[PET-OMat-S (machine-learned potential)] Na₁₂Au₂CuAgO₈ in No. 38, -2% (001) biaxial strain: E(ε) − E(0) = 4.402 meV/atom, mean biaxial stress (tension positive) = -1.989 GPa
[GFN1-xTB (tight binding)] Ti₅NbC₃N₃ in No. 8, ε_[100] = -2.4%, uniaxial: E(ε) − E(0) = 5.412 meV/atom, σ (uniaxial, tension positive) = -8.135 GPa
[SevenNet-0+D3(BJ) (machine-learned potential)] SnGeO₄ in No. 31, -2% (010) biaxial strain: E(ε) − E(0) = 7.339 meV/atom, mean biaxial stress (tension positive) = -5.324 GPa
[DFT-PBE] NiAs₂ in No. 15, ε_[001] = +1%, uniaxial: E(ε) − E(0) = 1.404 meV/atom, σ (uniaxial, tension positive) = 2.522 GPa
[DFT-PBE] ScNbO₄ in No. 65, ε_[100] = +1.5%, uniaxial: E(ε) − E(0) = 3.362 meV/atom, σ (uniaxial, tension positive) = 5.984 GPa
[DFT-PBE] RbBiO3 in Pm-3m, -2.4% uniaxial strain along [110], other dimensions held: E(ε) − E(0) = 4.776 meV/atom, σ (uniaxial, tension positive) = -4.013 GPa
[GFN1-xTB (tight binding)] Ga₂Al₃NP₄ in No. 8, -1.5% (100) biaxial strain: E(ε) − E(0) = 4.125 meV/atom, mean biaxial stress (tension positive) = -2.275 GPa
[PBE+D3(BJ)] TeSe₅ in No. 5, -1.2% (001) biaxial strain: E(ε) − E(0) = 1.236 meV/atom, mean biaxial stress (tension positive) = -0.426 GPa
[PBE+D3(BJ)] TaMo₃S₆Se₂ in No. 6, +1% (001) biaxial strain: E(ε) − E(0) = 2.608 meV/atom, mean biaxial stress (tension positive) = 2.449 GPa
[DFT-PBE] Cu2InScO4 in P-3m1, -0.75% biaxial strain in the (11-20) plane: E(ε) − E(0) = 1.449 meV/atom, mean biaxial stress (tension positive) = -2.132 GPa
[GFN1-xTB (tight binding)] w-BN in P63mc, -0.75% biaxial strain in the (0001) plane: E(ε) − E(0) = 2.244 meV/atom, mean biaxial stress (tension positive) = -8.247 GPa
[DFT-PBEsol] InAlSe₃ in No. 12, ε_[100] = +1.5%, uniaxial: E(ε) − E(0) = 0.603 meV/atom, σ (uniaxial, tension positive) = 0.552 GPa
[DFT-PBEsol] HfTi₃O₈ in No. 12, (100) biaxial strain, ε∥ = +3%, ε⊥ = 0 (remark: doubtful): E(ε) − E(0) = 30.86 meV/atom
[SevenNet-l3i5 (machine-learned potential)] monoclinic HfO₂, +3% [100] uniaxial strain, lateral dimensions fixed: E(ε) − E(0) = 10.73 meV/atom, σ (uniaxial, tension positive) = 9.782 GPa
[PET-OMat-S (machine-learned potential)] cotunnite (PbCl2) in Pnma, +1.5% biaxial strain in the (001) plane: E(ε) − E(0) = 1.599 meV/atom, mean biaxial stress (tension positive) = 0.581 GPa
[PET-OMat-S (machine-learned potential)] Co₂Pt₃Ni in No. 12, -0.5% (001) biaxial strain: E(ε) − E(0) = 0.651 meV/atom, mean biaxial stress (tension positive) = -1.550 GPa
[PET-OMat-S+D3(BJ) (machine-learned potential)] In₅Sb₄Bi in No. 160, +0.8% (0001) biaxial strain: E(ε) − E(0) = 1.218 meV/atom, mean biaxial stress (tension positive) = 0.669 GPa
[MACE-MPA-0 (machine-learned potential)] Ni₄As₃Bi in No. 25, -1.5% [100] uniaxial strain, lateral dimensions fixed: E(ε) − E(0) = 2.231 meV/atom, σ (uniaxial, tension positive) = -3.066 GPa
[PET-OMAD-S+D3(BJ) (machine-learned potential)] Ta2NiS5 in Cmcm, +1% biaxial strain in the (010) plane: E(ε) − E(0) = 1.774 meV/atom, mean biaxial stress (tension positive) = 1.587 GPa
[DFT-PBE] Li₂NbBiO₆ in No. 146, +3.6% (0001) biaxial strain: E(ε) − E(0) = 20.40 meV/atom, mean biaxial stress (tension positive) = 7.391 GPa
[rigid-ion Morse (force field)] ZrTi₃O₈ in No. 115, +3% [001] uniaxial strain, lateral dimensions fixed: E(ε) − E(0) = 7.851 meV/atom, σ (uniaxial, tension positive) = 6.677 GPa
[SevenNet-l3i5 (machine-learned potential)] K3Sb in P63/mmc, -1% biaxial strain in the (0001) plane: E(ε) − E(0) = 0.891 meV/atom, mean biaxial stress (tension positive) = -0.328 GPa
[DFT-PBEsol] CuH in P63mc, +1% biaxial strain in the (10-10) plane: E(ε) − E(0) = 0.572 meV/atom, mean biaxial stress (tension positive) = 1.440 GPa
[AM05] WZ AlAs, (10-10) biaxial strain, ε∥ = -3%, ε⊥ = 0: E(ε) − E(0) = 23.29 meV/atom, mean biaxial stress (tension positive) = -5.684 GPa
[PBEsol+D3(BJ)] cristobalite-type BPO4 in I-4, +1.6% biaxial strain in the (001) plane: E(ε) − E(0) = 1.113 meV/atom, mean biaxial stress (tension positive) = 1.265 GPa
[rigid-ion Morse (force field)] SnSiO4 in Cmmm, +2% biaxial strain in the (010) plane: E(ε) − E(0) = 16.41 meV/atom, mean biaxial stress (tension positive) = 12.51 GPa
[revPBE+D3] MgZnO₂ in No. 160, +1.2% (0001) biaxial strain: E(ε) − E(0) = 2.419 meV/atom, mean biaxial stress (tension positive) = 2.664 GPa
[SevenNet-l3i5+D3(BJ) (machine-learned potential)] Mo₄S₄SeTe₃ in No. 8, -0.8% (100) biaxial strain: E(ε) − E(0) = 1.484 meV/atom, mean biaxial stress (tension positive) = -1.490 GPa
[DFT-PBEsol] SnSi₂Ge₃ in No. 119, (001) biaxial strain, ε∥ = +1.5%, ε⊥ = 0: E(ε) − E(0) = 4.884 meV/atom, mean biaxial stress (tension positive) = 2.272 GPa
[DFT-PBEsol] Cd3Hg2Se5 in I-4m2, -3.6% biaxial strain in the (110) plane, other dimensions held: E(ε) − E(0) = 28.51 meV/atom, mean biaxial stress (tension positive) = -4.631 GPa
[PET-MAD-S 1.6 (machine-learned potential)] BaAu4Bi2 in R-3m, -1% biaxial strain in the (0001) plane: E(ε) − E(0) = 1.747 meV/atom, mean biaxial stress (tension positive) = -1.016 GPa
[DFT-r2SCAN] Pb7SnS4Se4 in Cmmm, -1.5% biaxial strain in the (100) plane: E(ε) − E(0) = 4.398 meV/atom, mean biaxial stress (tension positive) = -1.709 GPa